Computed values

* trigonal CaZrO₃ (calcium zirconium trioxide) (No. 156), (112̄0)-oriented surface, 3.5 Å thick film: LDA electron affinity (EA) 2.16 eV
* rhombohedral CuInSSe (No. 160), neutral sulfur-site vacancy, 28-atom host supercell: PBE mean outward NN displacement Δr around the defect 0.221 angstrom, maximum host-atom displacement 1.142 angstrom
* tetragonal NbS₂ (niobium(IV) sulfide) (No. 141), (001)-oriented surface, 7.2 Å thick film: PBEsol workfunction 5.05 eV
* monoclinic WMoIn₂As₂(100) (No. 12), 9.3 Å thick film: RPBE (remark: doubtful: it includes the strain energy of another functional's geometry) E_surf -0.27 J/m²